Q: What does HSE06 on r²SCAN geometries give for a Zn atom (neighbours O at 1.89, 1.89 and 1.91 Å; H at 1.86 Å; nearest metal Zn at 3.04 Å; 1.86 Å from the defect) at an O vacancy holding two H (charge +1; as H2; the missing O was bonded to 2 In, 1 Ga and 1 Zn; nearest metals Zn at 2.3 Å, In at 2.3 Å, In at 2.5 Å, Ga at 2.5 Å and In at 3.3 Å) in a-InGaZnO (In:Ga:Zn = 1:2:1) (remark: not checked against measurements; a learned potential made the glass; the isotropic part lacks core polarization; this form is never the stable one in HSE06)?
A: The A_iso(⁶⁷Zn) is 59.5 MHz, the ⁶⁷Zn hyperfine principal value (smallest in magnitude) is 52.1 MHz, the intermediate-magnitude ⁶⁷Zn A-tensor principal component is 53.8 MHz and the largest-magnitude principal value of the ⁶⁷Zn hyperfine tensor is 72.5 MHz.

Task: estimate the ωB97X-D3(BJ) result for gaseous GaI3⁻ (doublet, anion of: gallium triiodide).
Answer: zero-point vibrational energy (ZPVE) 0.049 eV

Q: What does RPBE//rev-vdW-DF2 give for O2/C49-TiSi2(021) (Si-terminated, a < c < b) (remark: the same calculation in rev-vdW-DF2 missed its lab check; some starts fell apart, so it may be short-lived)?
A: The chemisorption or physisorption energy (negative if bound) is -2.08 eV and the E_form using H2O gas and H2 gas as references is 2.64 eV.

Q: What does r²SCAN+rVV10 give for (001)-oriented polar orthorhombic Hf0.5Zr0.5O2 (space group Pca2_1) between short-circuited carbon-terminated TiC(111) electrodes (8 cation planes thick, ordered alloy, rock-salt TiC strained to fit the film, single domain, polarization counted from cubic fluorite) (remark: not checked against measurements)?
A: The mean cation–anion relative polar displacement along the plane normal in the bulk is 0.29 Å.

Task: estimate the scalar-relativistic Hartree-Fock result for the C–Pt pair (neutral atoms, isolated) (lowest-lying state found, measured from the free-atom dissociation limit) (remark: not checked against measurements).
Answer: V(r = 0.2 Å) 7371.4 eV, V(r = 0.25 Å) 4534.6 eV, V(r = 0.3 Å) 2969.0 eV, V(r = 0.35 Å) 2001.9 eV, V(r = 0.4 Å) 1387.6 eV and V(r = 0.45 Å) 990.4 eV

Task: estimate the r²SCAN + spin-orbit coupling + Boltzmann transport with a constant relaxation time result for Ba5Pb3 (I4/mcm) (r2SCAN structure) (remark: the same calculation in r2SCAN missed its lab check on Hall coefficients for a constant mean free path; the structure isn't fully relaxed; so anisotropic that a polycrystal's value can lie far from the mean).
Answer: ordinary R_H at 295 K (H ∥ a, low-field limit, negative if electron-like) -75.9 ×10⁻¹⁰ m³/C, low-field ordinary Hall coefficient R_H at 295 K for B ∥ c 86.1 ×10⁻¹⁰ m³/C and 295 K ordinary Hall coeff. (low field, avg. over directions, − for electrons, + for holes) -21.9 ×10⁻¹⁰ m³/C

Q: What does transition-state theory on rev-vdW-DF2//r²SCAN+rVV10 give for the reaction Ru(EtCp)2 → C14H17Ru* + H* (by C-H scission; Ru(EtCp)2 = bis(ethylcyclopentadienyl)ruthenium) at a full inhibitor layer of ethanol (bound by EtOH → C2H5O* + ½ H2; 5.4 per nm²), less one molecule per cell, on bare Co(0001) (1.47 nm² cell, gas at 10 Pa) (remark: not checked against measurements; an unconfirmed saddle; the reference layer relaxed to a lower form; with estimated vibrations)?
A: The Arrhenius activation energy for reaction from the adsorbed state (250 °C) is 1.24 eV, the log k (base 10, k in s⁻¹) for the surface reaction from the adsorbed state at 250 °C is 1.1, the log10(k_rev/s⁻¹) at 250 °C is 6.1 and the log10 of the fraction of impinging molecules that react at 250 °C is -13.6.

Task: estimate the B3LYP-D4/C-PCM result for the Ge wet-etch step modeled by Ge-Ge cleavage of the GeH2(GeH3)-GeH3 cluster with NH3 in water (3 extra explicit H2O, [etchant] = 1 M, direct route, no adduct) (remark: this method missed its lab check; ωB97M-V's barriers for Ge and SiGe are far above those from measured etch rates).
Answer: ΔG at 25 °C from the lower to the upper of the two points defining the ωB97M-V barrier 158.0 kJ mol⁻¹

Task: estimate the transition-state theory on optB88-vdW//r²SCAN+rVV10 result for the reaction [C6H13S]* + HfCl4 → Cl* + [C6H13S]HfCl3 at a full inhibitor layer of hexanethiol (bound by HexSH → C6H13S* + ½ H2; 6.1 per nm²), less one molecule per cell, on clean (111) surface of copper (surface cell area 1.48 nm², p = 10 Pa) (remark: not checked against measurements; from a constrained structure, not a true saddle; the products lie above the transition state; the top may be a constrained point on the way into the layer; with estimated vibrations).
Answer: Arrhenius activation energy for reaction from the adsorbed state (250 °C) 1.27 eV, log k (base 10, k in s⁻¹) for the surface reaction from the adsorbed state at 250 °C -0.1 and log10 of the fraction of impinging molecules that react at 250 °C -11.6

Task: estimate the r²SCAN+rVV10 result for HfCp(NMe2)3 adsorbed on Si(100)-(2×1), with one OH and one H on each dimer, and every OH on the same side of the row (coverage 0.85 per nm², intact).
Answer: net Bader charge of the adsorbate 0.10 e and vacuum level shift upon adsorption -0.78 eV

Q: What does optB88-vdW//r²SCAN+rVV10 give for the reaction Ru(tmm)(CO)3 → C7H5O3Ru* + H* (by C-H scission; Ru(tmm)(CO)3 = tricarbonyl(trimethylenemethane)ruthenium) at a full inhibitor layer of 3-hexyne (bound by hexyne → C6H9* + ½ H2; 3.4 per nm²) on clean (110) surface of tungsten (A = 1.48 nm² per cell) (remark: not checked against measurements; the top may be a constrained point on the way into the layer)?
A: The transition-state energy referenced to the reactants at infinite separation is 2.80 eV, the barrier height measured from the adsorbed state is 3.40 eV and the transition-state destabilization by the inhibitor (positive if raised), inhibited minus uninhibited surface at their respective best sites is 7.38 eV.

Q: What does ωB97M-V//ωB97X-D3(BJ) give for the dissociation of an isolated BOCl molecule into BCl and O⁻ upon capture of a free electron (remark: not checked against measurements)?
A: The thermodynamic energy threshold E_thr at 0 K is 6.72 eV.

Q: What does DFT-r2SCAN give for an O vacancy in amorphous InGaZnO4 (cooled at 3 K/ps) (168-atom sample no. 2, Fermi level at the conduction band minimum, against ½O2) (remark: a learned potential made the glass; not checked against measurements)?
A: The E_form (q = +2, most stable site) is 2.11 eV and the E_form (q = 0, most stable site) is 2.94 eV.

Task: estimate the DFT-r2SCAN result for SiGe (F-43m) with Pb on 3.12% of the Si sites (7.3×10²⁰ cm⁻³) (ordered alloy, periodic array of neutral dopants, at the undoped r2SCAN lattice, no spin-orbit coupling) (remark: not checked against measurements).
Answer: L-valley energy relative to the conduction band minimum in the undoped host 0.421 eV and change from undoped to doped in the band-edge-referenced energy of the L conduction valley 0.006 eV

Q: What does r²SCAN+rVV10 give for hexafluoroacetylacetone (enol) adsorbed on bare Ge(100), with buckled dimers (p(2×2)) (coverage 0.78 per nm², intact)?
A: The net Bader charge of the adsorbate is -1.08 e and the vacuum level shift upon adsorption is 0.38 eV.

Q: What does transition-state theory on rev-vdW-DF2//r²SCAN+rVV10 (no better than guessing on published processes) give for the initial uptake of bis(ethylcyclopentadienyl)ruthenium after the inhibitor 3-hexyne (100 Pa; a full layer wherever it stays) on bare Ru(0001) versus methylated amorphous SiO2 (a model of SiOCH), with 2.8 Si-CH3 and 1.4 OH per nm² (precursor at 10 Pa) (remark: this method missed its lab check on sticking probabilities; first steps on ideal surfaces, not a film's selectivity; one patch of a glass that a learned potential made; the limits are for a further step that takes 1 s or no time; the slab may have a lower form; this approach missed its lab check on selectivity; uptake on Ru(0001) is rough; uptake on SiOCH may be too high)?
A: The lower bound on the uptake rate on Ru(0001) relative to that on SiOCH at 150 °C, as log10 is -0.8 and the log10(uptake rate on Ru(0001) / uptake rate on SiOCH) at 150 °C, upper limit is 2.2.

Q: What does r²SCAN+rVV10 give for a free-standing (-111) film of 5 cation layers cut from monoclinic (P21/c) ZrO2 (at +1.5% biaxial strain, bare) (remark: not checked against measurements)?
A: The average bond length of 2-fold coordinated surface O is 1.99 Å, the mean Bader charge of 2-coordinate oxygen at the surface is -1.21 e, the average bond length of 3-fold coordinated surface O is 2.18 Å, the mean Bader charge of 3-coordinate oxygen at the surface is -1.34 e, the average bond length of 4-fold coordinated surface O is 2.22 Å and the mean Bader charge of 4-coordinate oxygen at the surface is -1.36 e.

Task: estimate the transition-state theory on rev-vdW-DF2//r²SCAN+rVV10 result for the reaction [C2H3O2]* + HfCl4 → Cl* + [C2H3O2]HfCl3* at a full inhibitor layer of acetic acid (bound by AcOH + OH* → C2H3O2* + H2O; 6.7 per nm²), less one molecule per cell, on amorphous HfO2 with 6.7 OH per nm² (1.19 nm² cell, gas at 10 Pa) (remark: not checked against measurements; an unconfirmed saddle; in the adsorbed product the ligand only bridges to the surface; one patch of a glass that a learned potential made; the product can fall back, so it assumes a further step that takes 1 s; with estimated vibrations).
Answer: log10 of the net rate per site in s⁻¹ at 150 °C, for this reaction in the absence of competing ones -3.6, log10 of the net rate per site in s⁻¹ at 250 °C, for this reaction in the absence of competing ones -3.4 and log10 of the net rate per site in s⁻¹ at 350 °C, for this reaction in the absence of competing ones -5.0

Task: estimate the ωB97M-V//ωB97X-D3(BJ) result for dissociative electron ionisation of isolated GeF4(NH3) (products: GeF4, NH3⁺, 2 e⁻) (remark: not checked against measurements).
Answer: thermodynamic energy threshold E_thr at 0 K 10.84 eV

Task: estimate the rev-vdW-DF2//r²SCAN+rVV10 result for AlMe2Cl adsorbed on the bare GaP(110) surface (coverage 0.80 × 10¹⁴ cm⁻², molecular state) (remark: the same calculation in r2SCAN+rVV10 missed its lab check).
Answer: E_ad with ½ E([AlMe2Cl]2) as the gas-phase reference -0.93 eV

Task: estimate the r²SCAN+rVV10 result for a free-standing (0001) film of 2 cation layers cut from wurtzite (P63mc) ZnO (2×2 cell, with 1 × (O²⁻ added on the positive face and O²⁻ taken off on the negative face) per 36 Å² cell, faces named by its polarization as cut) (remark: not checked against measurements; the film left that phase as it relaxed, and what it became depends on the search; the phase may yet survive in DFT).
Answer: average net cation charge from Bader analysis in cation layer 1, counted from the face with positive bound charge 1.26 e and average net cation charge from Bader analysis in cation layer 2, counted from the face with positive bound charge 1.26 e

Q: What does PW6B95-D3(BJ)//ωB97X-D3(BJ) give for the gas-phase ligand exchange Rh(cod)Cp + Al(CH3)3 → Rh(CH3)(cod) + Al(CH3)2Cp (cod: 1,5-cyclooctadiene) (remark: not checked against measurements)?
A: The reaction enthalpy ΔH_r (298 K) is 142.5 kJ mol⁻¹.

Q: What does r²SCAN+rVV10 give for wurtzite GaN with B on 8.33% of the cation sites (stress-free, one quasi-random Ga44B4N48 cell, uniform polarization reversal through the layered hexagonal structure)?
A: The cell volume per cation at the saddle point is 22.00 Å³, the c/a ratio at the transition state is 1.537 and the calculated band-gap energy (at the transition state) is 2.33 eV.

Q: What does r²SCAN+rVV10 give for a substrate-free ZrO2 film 6 cation layers thick, cut parallel to the (-111) plane of the monoclinic P21/c crystal (strontium doping in the outermost cation plane, 1 Sr in place of Zr plus 1 O vacancy per 44 Å², bare surfaces) (remark: not checked against measurements)?
A: The energy of solution of rock-salt SrO with formation of monoclinic ZrO2 is -0.874 eV per Sr and the ΔE_vac(doped) − ΔE_vac(undoped) with ΔE_vac taken as dopant-side face minus far face is -1.25 eV.